Computed values

## 3C-SiC (space group F-43m), Ta on C's site, charge +3, Ta relaxed off the site, like an interstitial beside a vacancy, no free-carrier scattering, 1e20 defects/cm³, 300 K, relaxation-time approximation
HSE06 (partly with r2SCAN force constants) + T-matrix and Boltzmann transport results
remark: the same calculation in r2SCAN missed its lab check on dopants that give free carriers; the defect's scattering is probably a little low; may not be converged in the phonon mesh
frequency up to which the spectral thermal conductivity integrates to 50% of κ<sub>lat</sub>: 1.9 THz
phonon mean free path at 50% cumulative thermal conductivity: 1600 nm

## gaseous Hf(OEt)3, name: triethoxohafnium
r2SCAN-D4//ωB97X-D3(BJ) results
remark: not checked against measurements
vertical ionization potential: 6.22 eV
adiabatic ionisation potential (AIP): 5.83 eV
vertical first electron affinity: 0.19 eV
AEA: 0.22 eV
VDE (anion): 0.28 eV

## amorphous HfO2 and amorphous SiO2 between TiN(001) electrodes with 1.7 more O per nm², Ti atom (bonded to 6 N at 1.89 to 2.28 Å; bonded to the added N; in the electrode's outer plane against the amorphous HfO2) at N on O's site (2.0 Å into the amorphous HfO2 from the electrode's outer plane) in a stack
r2SCAN ΔSCF results
remark: atoms' shifts narrowly missed their lab check; one small model of the interface
change in the same atom's Ti 2p binding energy on introducing the defect: 0.25 eV

## formation of C5H5* and SiI<sub>3</sub>* from cyclo[CH(SiI<sub>3</sub>)CHCHCHCH]* on PtSi(011) with Si termination (lattice constants b < a < c)
harmonic transition-state theory on optB88-vdW//rev-vdW-DF2 results
remark: the same calculation in rev-vdW-DF2 missed its lab check on barriers; a pose with a barely broken bond is lower
log10 of the reverse rate coefficient in s⁻¹ per surface site at 300 °C, for unit coverages of the reacting species: 1.6

## fluorinated rutile TiO2(110), with 5.2 terminal F and 5.2 bridging F per nm², band of the skeletal bend at Ti bonded to two F and four O (mixed with the symmetric Ti-F stretch of F bonded to two Ti; motion of the slab's own bonds; 3 modes per cell), simulation cell of 1.1 nm²
GGA-PBEsol results
remark: such values missed their lab check in r2SCAN+rVV10; one of several forms of this termination; less sure, as it couples to atoms that were held
intensity-weighted harmonic frequency ΣI_iω_i/ΣI_i: 530 cm⁻¹

## SiHF<sub>3</sub> adsorbed on the Ru(0001) surface
rev-vdW-DF2 results
vibrational zero-point energy change accompanying adsorption: 0.01 eV
q<sub>ads</sub> (Bader): -0.07 e
change in work function due to adsorption of one adsorbate per 1.02 nm²: 0.02 eV
top harmonic vibrational frequency of the adsorbed species: 2272 cm⁻¹

## the product complex of the gas-phase reaction MoCl5 + Si(OH)(NH2)3 → Mo(OSi(NH2)3)Cl4 + HCl, doublet; second reactant: a molecular model of a silanol on nitride; surface modeled: silicon nitride
ωB97X-D3(BJ) results
molar entropy at 298 K and 1 bar referenced to the isolated reactants: -187.7 J/(mol K)
r(Mo–N) for the extra bond linking the two reactants: 2.29 Å
Mo-N Mayer bond order (extra bond between the reactants): 0.48
Hirshfeld charge of the first reactant fragment: -0.22 e
net spin population (α − β) on the first reactant moiety: 1.01

## amorphous indium gallium zinc oxide with an atomic ratio of In:Ga:Zn = 4:1:1, hydroxyl's O at interstitial H (charge -1; with two electrons trapped on metals)
LAK ΔSCF on r2SCAN geometries results
remark: a learned potential made the glass; some sites may ionize in a larger cell; some sites aren't minima in HSE06; some sites include a lasting rearrangement of the glass; most sites are probably less stable than at charge +1
1-standard-deviation spread of the O 1s XPS chemical shift over 16 sites: 0.49 eV